First-principles data

Calculations on Ti$_{3}$Co$_{2}$N$_{3}$ [#139] (double counting: fixed, bands: r2scan, kelvin: 600) with r²SCAN+DMFT at 600 K with a fixed double counting, paramagnetic yield a DMFT bandgap E$_{g}$ in the PM phase of 0.0 eV, a largest dynamically screened local magnetic moment along a single axis in the paramagnetic phase (DMFT) of 1.05 Bohr magnetons and a largest DMFT instantaneous on-site magnetic moment (z component) of 1.65 Bohr magnetons.
Calculations on In$_{3}$SbS$_{4}$ [#31] with r²SCAN+rVV10 yield a ρ$_{calc}$ of 4.83 g/cm³, an energy relative to competing phases of 24 meV/atom and a cohesive energy E$_{c}$ of 3.52 eV/atom.
Calculations on VCu$_{2}$S$_{2}$ [#10] with r²SCAN+rVV10 yield a maximum atomic magnetic moment μ$_{max}$ of 1.66 Bohr magnetons, a saturation magnetisation μ_0M_s of 0.00 T, a magnitude of the spin polarisation of the Fermi-level density of states of 0.00 % and a FM stabilisation energy against the most favourable competing order of -52 meV per magnetic atom.
Calculations on Ni2Sb2Te5 [P3] with r2SCAN yield a ρ$_{calc}$ of 6.55 g/cm³, an energy relative to competing phases of 46 meV/atom, a cohesive energy E$_{c}$ of 3.02 eV/atom and a total density of states (TDOS) at E$_{F}$ of 0.37 per eV per atom.